DFT results

HSE03 run on V2Rb2Br5Cl [Amm2] (remark: not the ground state) finished: calculated band gap = 3.03 eV
HISS run on ScMoCr4 [F-43m] finished: density of states within about 0.2 eV of the Fermi level = 0.384 states/eV per atom